DFT results

We ran LDA on ZnO in the wurtzite structure with 4.17% of its O atoms removed without charge compensation (monodomain state, Zn48O46 cell at its equilibrium lattice parameters) (remark: not checked against measurements) and found that its piezoelectric stress constant e33 is 1.25 C/m², its piezoelectric stress constant e31 is -0.59 C/m², its piezoelectric stress constant e15 is -0.46 C/m² and its thin-film piezoelectric stress constant e31,f (clamped) is -1.22 C/m².
When strontium- and tin-codoped wurtzite GaN, with 12.5% and 12.5% of cation sites occupied, respectively (cell and ions relaxed to zero stress, one Ga36Sr6Sn6N48 SQS cell, single ferroelectric domain) is calculated with LDA (remark: not checked against measurements; the gap is narrow, which makes responses unsure), the piezoelectric stress constant e33 is 0.83 C/m², the piezoelectric stress constant e31 is -0.46 C/m², the piezoelectric stress constant e15 is -0.33 C/m² and the thin-film piezoelectric stress constant e31,f (clamped) is -0.75 C/m².
When Al-doped polar orthorhombic HfO2 (Pca2₁) with Al on 12.5% of cation sites, compensating vacancies on 3.12% of O sites, and the dopants filling adjacent cation planes normal to b in turn (fully relaxed Hf28Al4O62 supercell, single-domain, x_1 along the long axis and x_3 along P, with P referenced to fluorite) is calculated with LDA (remark: not checked against measurements), the piezoelectric stress constant e33 is -1.47 C/m², the piezoelectric stress constant e31 is -1.08 C/m², the piezoelectric stress constant e32 is -1.18 C/m², the piezoelectric stress constant e15 is -0.17 C/m² and the piezoelectric stress constant e24 is 0.54 C/m².
When magnesium- and hafnium-codoped wurtzite GaN, with 4.17% and 4.17% of cation sites occupied, respectively (cell and ions relaxed to zero stress, one Ga44Mg2Hf2N48 SQS cell, single ferroelectric domain) is calculated with r2SCAN+rVV10 (remark: not checked against measurements), the piezoelectric stress constant e33 is 0.94 C/m², the piezoelectric stress constant e31 is -0.46 C/m², the piezoelectric stress constant e15 is -0.31 C/m² and the thin-film piezoelectric stress constant e31,f (clamped) is -0.73 C/m².
We ran r²SCAN on calcium- and titanium-codoped wurtzite AlN, with 16.7% and 16.7% of cation sites occupied, respectively ((0001) film, +1% biaxial strain, one Al32Ca8Ti8N48 SQS, single-domain) (remark: not checked against measurements) and found that its piezoelectric stress constant e33 is 1.59 C/m², its piezoelectric stress constant e31 is -0.49 C/m², its piezoelectric stress constant e15 is -0.21 C/m² and its thin-film piezoelectric stress constant e31,f (clamped) is -1.26 C/m².
We ran r²SCAN on polar orthorhombic (Pca21) HfO2 with Ba on 3.12% of the cation sites and compensating vacancies on 1.56% of the O sites (one Hf31BaO63 quasi-random supercell as a single-domain (111) film, equibiaxial strain of +2%, Voigt axes set with 1 on the long axis and 3 on the polarization vector counted from the fluorite structure) (remark: not checked against measurements) and found that its piezoelectric stress constant e33 is -1.67 C/m², its piezoelectric stress constant e31 is -3.41 C/m², its piezoelectric stress constant e32 is -2.02 C/m², its piezoelectric stress constant e15 is -0.65 C/m² and its piezoelectric stress constant e24 is 0.38 C/m².
We ran LDA on polar orthorhombic (Pca21) ZrO2 with Al on 6.25% of the cation sites and compensating vacancies on 1.56% of the O sites ((001) film at +2% biaxial strain, one quasi-random Zr30Al2O63 cell, single domain, axis 1 the long one and 3 along the polarization as counted from fluorite) (remark: not checked against measurements) and found that its piezoelectric stress constant e33 is -1.80 C/m², its piezoelectric stress constant e31 is -1.27 C/m², its piezoelectric stress constant e32 is -1.73 C/m², its piezoelectric stress constant e15 is -0.23 C/m² and its piezoelectric stress constant e24 is 1.04 C/m².
We ran r2SCAN+rVV10 on wurtzite Al0.83Sc0.17N with In on 8.33% of the cation sites (stress-free, one quasi-random Al36Sc8In4N48 cell, single domain) (remark: not checked against measurements) and found that its piezoelectric stress constant e33 is 1.84 C/m², its piezoelectric stress constant e31 is -0.67 C/m², its piezoelectric stress constant e15 is -0.32 C/m² and its thin-film piezoelectric stress constant e31,f (clamped) is -1.46 C/m².
When indium- and gadolinium-codoped wurtzite AlN, with 16.7% and 16.7% of cation sites occupied, respectively (cell and ions relaxed to zero stress, one Al32In8Gd8N48 SQS cell, single ferroelectric domain) is calculated with PBEsol (remark: not checked against measurements), the piezoelectric stress constant e33 is 1.56 C/m², the piezoelectric stress constant e31 is -0.63 C/m², the piezoelectric stress constant e15 is -0.43 C/m² and the thin-film piezoelectric stress constant e31,f (clamped) is -1.28 C/m².
We ran r2SCAN+rVV10 on polar orthorhombic (Pca21) ZrO2 with Gd on 12.5% of the cation sites and compensating vacancies on 3.12% of the O sites (one Zr28Gd4O62 quasi-random supercell as a single-domain (111) film, equibiaxial strain of +2%, Voigt axes set with 1 on the long axis and 3 on the polarization vector counted from the fluorite structure) (remark: not checked against measurements; the polar phase is strongly distorted; a more distorted form of the stress-free polar phase is lower; functionals disagree widely) and found that its piezoelectric stress constant e33 is -0.32 C/m².
When wurtzite GaN with Y on 8.33% of the cation sites ((0001) film at +3% biaxial strain, one quasi-random Ga44Y4N48 cell, single domain) is calculated with PBEsol (remark: not checked against measurements), the piezoelectric stress constant e33 is 1.54 C/m², the piezoelectric stress constant e31 is -0.23 C/m², the piezoelectric stress constant e15 is -0.13 C/m² and the thin-film piezoelectric stress constant e31,f (clamped) is -0.74 C/m².
We ran HSE06 on lithium- and gallium-codoped wurtzite ZnO, with 8.33% and 8.33% of cation sites occupied, respectively (cell and ions relaxed to zero stress, one Zn40Li4Ga4O48 SQS cell, single ferroelectric domain) (remark: not checked against measurements) and found that its piezoelectric stress constant e33 is 1.10 C/m², its piezoelectric stress constant e31 is -0.57 C/m², its piezoelectric stress constant e15 is -0.41 C/m² and its thin-film piezoelectric stress constant e31,f (clamped) is -1.10 C/m².
We ran r2SCAN+rVV10 on polar orthorhombic (Pca21) HfO2 with Y on 6.25% of the cation sites and compensating vacancies on 1.56% of the O sites ((001) film at +2% biaxial strain, one quasi-random Hf30Y2O63 cell, single domain, axis 1 the long one and 3 along the polarization as counted from fluorite) (remark: not checked against measurements) and found that its piezoelectric stress constant e33 is -1.96 C/m², its piezoelectric stress constant e31 is -2.72 C/m², its piezoelectric stress constant e32 is -1.73 C/m², its piezoelectric stress constant e15 is -0.53 C/m² and its piezoelectric stress constant e24 is 0.40 C/m².
When polar orthorhombic (Pca21) ZrO2 with Er on 6.25% of the cation sites and compensating vacancies on 1.56% of the O sites ((111) film at 0% biaxial strain, one quasi-random Zr30Er2O63 cell, single domain, axis 1 the long one and 3 along the polarization as counted from fluorite) is calculated with LDA (remark: not checked against measurements), the piezoelectric stress constant e33 is -1.53 C/m², the piezoelectric stress constant e31 is -0.68 C/m², the piezoelectric stress constant e32 is -1.58 C/m², the piezoelectric stress constant e15 is -0.07 C/m² and the piezoelectric stress constant e24 is 0.79 C/m².
We ran PBEsol on boron- and yttrium-codoped wurtzite AlN, with 8.33% and 8.33% of cation sites occupied, respectively (cell and ions relaxed to zero stress, one Al40B4Y4N48 SQS cell, single ferroelectric domain) (remark: not checked against measurements) and found that its piezoelectric stress constant e33 is 1.84 C/m², its piezoelectric stress constant e31 is -0.29 C/m², its piezoelectric stress constant e15 is -0.30 C/m² and its thin-film piezoelectric stress constant e31,f (clamped) is -0.98 C/m².
We ran r²SCAN on lithium- and niobium-codoped wurtzite GaN, with 4.17% and 4.17% of cation sites occupied, respectively (cell and ions relaxed to zero stress, one Ga44Li2Nb2N48 SQS cell, single ferroelectric domain) (remark: not checked against measurements) and found that its piezoelectric stress constant e33 is 0.80 C/m², its piezoelectric stress constant e31 is -0.38 C/m², its piezoelectric stress constant e15 is -0.25 C/m² and its thin-film piezoelectric stress constant e31,f (clamped) is -0.59 C/m².
We ran PBEsol on HfO2 (Pca2₁) doped with Ti at 6.25% of the cation sublattice (one Hf30Ti2O64 quasi-random supercell as a single-domain (111) film, equibiaxial strain of 0%, Voigt axes set with 1 on the long axis and 3 on the polarization vector counted from the fluorite structure) (remark: not checked against measurements) and found that its piezoelectric stress constant e33 is -1.51 C/m², its piezoelectric stress constant e31 is -2.10 C/m², its piezoelectric stress constant e32 is -1.70 C/m², its piezoelectric stress constant e15 is -0.38 C/m² and its piezoelectric stress constant e24 is 0.70 C/m².
We ran HSE06 on wz-AlN:La (16.7 at.% of cations) with La in unbroken [0001] columns (monodomain state, Al40La8N48 cell at its equilibrium lattice parameters) (remark: not checked against measurements) and found that its piezoelectric stress constant e33 is 0.93 C/m², its piezoelectric stress constant e31 is -0.50 C/m², its piezoelectric stress constant e15 is -0.53 C/m² and its thin-film piezoelectric stress constant e31,f (clamped) is -0.75 C/m².
When cation–anion codoped Pca2₁ ZrO2 (Ta on 6.25% of cation sites, N on 3.12% of anion sites) (stress-free, one Zr30Ta2O62N2 SQS, monodomain, 1 = long axis, 3 = polarization direction with fluorite as the nonpolar reference) is calculated with r2SCAN+rVV10 (remark: not checked against measurements), the piezoelectric stress constant e33 is -1.63 C/m², the piezoelectric stress constant e31 is -1.95 C/m², the piezoelectric stress constant e32 is -2.01 C/m², the piezoelectric stress constant e15 is -0.33 C/m² and the piezoelectric stress constant e24 is 0.78 C/m².
When polar orthorhombic (Pca21) Hf0.5Zr0.5O2 with Lu on 6.25% of the cation sites and compensating vacancies on 1.56% of the O sites ((111) film at 0% biaxial strain, one quasi-random Hf15Zr15Lu2O63 cell, single domain, axis 1 the long one and 3 along the polarization as counted from fluorite) is calculated with LDA (remark: not checked against measurements), the piezoelectric stress constant e33 is -1.36 C/m², the piezoelectric stress constant e31 is -0.88 C/m², the piezoelectric stress constant e32 is -1.37 C/m², the piezoelectric stress constant e15 is -0.09 C/m² and the piezoelectric stress constant e24 is 0.74 C/m².
When magnesium- and silicon-codoped wurtzite AlN, with 8.33% and 8.33% of cation sites occupied, respectively ((0001) film, -2% biaxial strain, one Al40Mg4Si4N48 SQS, single-domain) is calculated with r2SCAN+rVV10 (remark: not checked against measurements), the piezoelectric stress constant e33 is 1.14 C/m², the piezoelectric stress constant e31 is -0.71 C/m², the piezoelectric stress constant e15 is -0.46 C/m² and the thin-film piezoelectric stress constant e31,f (clamped) is -1.00 C/m².
When Pca2_1 ZrO2:(Y,Ge) with 12.5% Y and 6.25% Ge on the cation sublattice and 3.12% charge-compensating V_O on the O sublattice (stress-free, one Zr26Y4Ge2O62 SQS, monodomain, 1 = long axis, 3 = polarization direction with fluorite as the nonpolar reference) is calculated with r²SCAN (remark: not checked against measurements; the polar phase is strongly distorted; functionals disagree widely), the piezoelectric stress constant e33 is -0.58 C/m².
When Lu-substituted wurtzite GaN (16.7% cation-site substitution) ((0001) film, +3% biaxial strain, one Ga40Lu8N48 SQS, single-domain) is calculated with PBEsol (remark: not checked against measurements), the piezoelectric stress constant e33 is 1.91 C/m², the piezoelectric stress constant e31 is -0.32 C/m², the piezoelectric stress constant e15 is -0.13 C/m² and the thin-film piezoelectric stress constant e31,f (clamped) is -1.12 C/m².
When polar orthorhombic (Pca21) Hf0.5Zr0.5O2 with Ca on 3.12% of the cation sites and compensating vacancies on 1.56% of the O sites (one Zr16Hf15CaO63 quasi-random supercell as a single-domain (111) film, equibiaxial strain of +3%, Voigt axes set with 1 on the long axis and 3 on the polarization vector counted from the fluorite structure) is calculated with LDA (remark: not checked against measurements), the piezoelectric stress constant e33 is -1.09 C/m², the piezoelectric stress constant e31 is -1.69 C/m², the piezoelectric stress constant e32 is -1.57 C/m², the piezoelectric stress constant e15 is -0.24 C/m² and the piezoelectric stress constant e24 is 0.93 C/m².